With DFT (PBEsol), we obtain for C at the Σ11 (113)[1-10] symmetric tilt grain boundary of fcc Ag (Γ = 1/0.70 atoms/nm²) (remark: the same calculation in r2SCAN missed its lab check) an E_seg at the most stable segregation site, relative to an interstitial site in bulk Ag (negative if bound) of -0.40 eV.